| compound | system | theory | remark | adsorbate binding energy Eb (more negative = stronger binding) [eV] |
|---|---|---|---|---|
| benzotriazole adsorbed on amorphous SiO2 with 4.1 F per nm² | molecularly adsorbed at 0.69 per nm² | rev-vdW-DF2//r2SCAN+rVV10 | not checked against measurements; one small patch, and a learned potential made the glass; the surface is metastable, as it has a lower form | -0.72 |